Calculations on the band of the O-H stretch of OH bonded to Hf (the 3rd highest in wavenumber of 3 such; one mode per cell) at the reacting site before the step Hf-O-H* + Zr(NMe2)4 → Hf-O-Zr(NMe2)3* + HNMe2 (earlier: HfCl4 binds at O-H and loses Cl as HCl, then H2O replaces the grafted group's Cl with OH, releasing HCl (three times)) on α-cristobalite SiO2(101) with a single-silanol density of 4.9 nm⁻² (1.6 nm² cell) with r²SCAN+rVV10 (remark: not checked against measurements) yield an absolute IR intensity A per cell (E-field perpendicular to the surface) of 20 km/mol.
Calculations on Ir on Ti's site in rutile TiO2 (space group P42/mnm) (charge 0, spin 1/2, about C2h symmetry, nucleus: O with 2 Ti at 1.91 to 1.95 Å and 1 Ir at 2.02 Å, 2.02 Å from the atom with the most spin, mean of 2 alike) with PBEsol on HSE06 geometries yield an a_iso(¹⁷O) of -0.69 MHz, an axial component of the ¹⁷O hyperfine tensor, (A∥ − A_iso)/2 of -1.64 MHz, a quadrupolar coupling constant χ of oxygen-17 of -4.92 MHz and an atomic spin population (Voronoi partitioning) of 0.008 electrons.
With DFT-HSE06, we obtain for Tc at the Si position in β-silicon nitride (charge 0, spin 1/2, about Cs symmetry, nucleus: Tc with 4 N at 1.87 to 2.02 Å, part of the defect and with the most spin) (remark: transition-metal guests' couplings missed their lab check; the orbital term is left out, and may be large) a ⁹⁹Tc Fermi-contact hyperfine constant of -312 MHz and a ⁹⁹Tc dipolar hyperfine constant b (A∥ = a + 2b) of -128 MHz.
Calculations on F at the O position in zircon (ZrSiO4) (net spin 0 μB at charge +1 and 1 μB at charge 0) with DFT-r2SCAN (remark: one charge is never the lowest (negative U); this method missed its lab check) yield an E(+1/0) - E_VBM of 4.99 eV and an E_CBM - E(+1/0) of 0.25 eV.
With PBEsol on HSE06 geometries, we obtain for a complex of Si at the Al position and Ge at the Al position in wurtzite aluminum nitride (charge -1, spin 1/2, about Cs symmetry, nucleus: Si with 4 N at 1.68 to 1.81 Å, part of the defect, 3.47 Å from the atom with the most spin) (remark: this charge is never the stable one; the isotropic part lacks core polarization) an isotropic ²⁹Si hyperfine parameter A_iso of -0.49 MHz and an anisotropic part b of the silicon-29 hyperfine interaction (where A∥ = a + 2b) of -1.38 MHz.
Calculations on an O atom (bonded to 2 Ga and 1 Zn at 1.82 to 1.95 Å) in amorphous oxide with a metal composition of In:Ga:Zn = 1:2:1 (defect-free, quenched sample 7) with DFT-r2SCAN (remark: such values missed their lab check; a learned potential made the glass) yield an oxygen-17 quadrupolar coupling C_Q of -4.90 MHz and an asymmetry η_Q of the quadrupole coupling tensor of 0.63.
Calculations on an ordered monolayer of the sulfonic acid C12H26O3S (R-SO3H → RSO3* + H*, R = dodecyl, H* on a surface anion) on bare hexagonal La2O3(0001) with rev-vdW-DF2 (remark: this kind of calculation missed its lab check; at one density or more, includes a rearrangement of the surface) yield a coverage Γ of lowest E per molecule (tested at 2.99, 3.74 and 4.99) of 3.74 molecules/nm².
With r²SCAN+rVV10, we obtain for a 2-atom Ta cluster on TiN(111) terminated by a complete NH layer at the positions of the next N layer (lowest form found, including any reaction with the surface) (remark: this method missed its lab check; it reacts with the surface, and a lower structure may well be missing; an idealized termination) an energy gain per atom on clustering of isolated adatoms (positive if clustering is favorable) of 0.07 eV and a formation energy per atom with respect to bulk metal of -0.12 eV.